Simulation summary

LiVO3 [R3c] by r²SCAN → electronic permittivity by r2SCAN 5.54
NaGaSnP2 [P63mc], temperature: 300 by Boltzmann equation in PET-MAD, on a structure that the potential relaxed and DFT didn't → share of the lattice thermal conductivity that is tunnelling between modes at 300 K by the Boltzmann equation in a learned potential 1.22 %, share of the heat-carrying phonons' scattering that is by four-phonon collisions at 300 K by the Boltzmann equation in a learned potential 11.6 %, free path beyond which half of the heat is carried at 300 K by the Boltzmann equation in a learned potential 32.4 nm, lattice thermal conductivity along a at 300 K by the Boltzmann equation in a learned potential 8.14 W/(m K), lattice thermal conductivity along b at 300 K by the Boltzmann equation in a learned potential 8.14 W/(m K), lattice thermal conductivity along c at 300 K by the Boltzmann equation in a learned potential 1.58 W/(m K)
ordered Ge0.5Si0.5 [P-6m2] by HSE06 → volume 21 Å³/atom
Na4CaFe3(PO4)4 [P2/m] by r2SCAN+U, with HSE06's ε∞ → highest vibration at Γ, with the longitudinal shift 1176 cm⁻¹, polar coupling factor 1/ε∞ − 1/ε0 0.273
PbSn2Te3 [Cmc21], temperature: 600, bands: hse06, carriers: holes, doping: 19 by phonons at Γ and the response to a field (r2SCAN+rVV10) → static permittivity, as AMSET was given it 60.0, polar phonon's effective energy 15 meV
CdGa2SnAs4 [I-4] by r2SCAN+rVV10 → net magnetic moment 0.0 μB/atom
BiIrSe [P213] by r²SCAN → net magnetic moment 0.0 μB/atom
Ag2BeSiO4 [C2221] by r²SCAN → density 5.80 g/cm³, energy above competing phases 25 meV/atom, cohesive energy 5.10 eV/atom
MgPt3O6 [Cmmm] by r²SCAN → shear modulus 78 GPa, Young's modulus 209 GPa
LiZn5N4 [P-42m], wavelength: 633, thickness: 10 by r2SCAN, for the best-conducting or the mean polarisation → energy of the lowest plasmon for the best-conducting or the mean polarisation 1.86 eV
Cd3MnO4 [Pmn21] by r2SCAN+U (remark: the magnetic order is undecided) → net magnetic moment 0.0 μB/atom
ScZrVB6 [P-6m2] by r²SCAN → density 4.97 g/cm³, energy above competing phases 48 meV/atom, cohesive energy 6.62 eV/atom, states at Fermi level 0.17 per eV per atom
ordered Hf0.5Zr0.5N [I41/amd] by r²SCAN → shear modulus 165 GPa, Young's modulus 412 GPa
Sr5P3H(0001) [P63/mcm] by r2SCAN+rVV10 (remark: may be polar) → surface energy 0.9 J/m2
AgZn3 [Pmm2] by r²SCAN → shear modulus 46 GPa, Young's modulus 119 GPa
Cu3VO4 [I-42m] by r2SCAN+U with independent particles and r2SCAN+U's gap, where absorption reaches 1 per μm (remark: by direct transitions alone, 0.54 eV above the indirect gap) → photon energy at which absorption reaches 1 per μm 1.67 eV
ScBe2B [Cmcm], spin-orbit: if heavy by r2SCAN with the coupling to phonons → Sommerfeld coefficient γ in r2SCAN, with any correction for spin-orbit coupling 4.24 mJ/(mol K²)
ordered CaLaTa0.5Nb0.5VO6 [Pc], gap: own, wavelength: 589, thickness: 30 by r2SCAN+U with independent particles and r2SCAN+U's gap, at long wavelengths → long-wave refractive index by independent particles 2.55, long-wave birefringence by independent particles 0.024
BaSr2O2(O2) [I4/mmm] by G₀W₀@r2SCAN, with spin-orbit coupling where it matters, at 300 K → density-of-states mass of the holes by G0W0 2.96 mₑ
BeAlSiO3N(001) [P21/m] by r²SCAN → surface energy 0.8 J/m2
CuAu2NbTe4 [P-42m], temperature: 600, bands: hse06, carriers: electrons, doping: 19 by strained cells' levels (r2SCAN, without spin-orbit coupling) → electrons' deformation potential 1.9 eV
delafossite AuAlO2 [R-3m], temperature: 300 by Boltzmann equation in r2SCAN → mean lattice thermal conductivity in r2SCAN at 300 K 38.4 W/(m K), lattice thermal conductivity in its worst direction at 300 K by the Boltzmann equation in r2SCAN 34.56 W/(m K), ratio of the best direction's lattice thermal conductivity to the worst's at 300 K by the Boltzmann equation in r2SCAN 1.17, mean width of the phonons, as a share of their frequency, at 300 K by the Boltzmann equation in r2SCAN 0.79 %, share of the lattice thermal conductivity that is tunnelling between modes at 300 K by the Boltzmann equation in r2SCAN 0.39 %
YTaRu3OsSn2 [R3m] by r²SCAN → volume 17 Å³/atom
TiO [P-62m] by r2SCAN, quasi-harmonic to first order → mean linear thermal expansion at 300 K by r2SCAN 6.7 10⁻⁶/K, mean linear thermal expansion from 300 to 1000 K by r2SCAN 8.5 10⁻⁶/K, mean Grüneisen parameter at 300 K by r2SCAN 1.53, thermal pressure coefficient at 300 K by r2SCAN 4.57 MPa/K; vs measured: TiO (halite type, Fm-3m): linear thermal expansion coefficient 9.19 10⁻⁶/K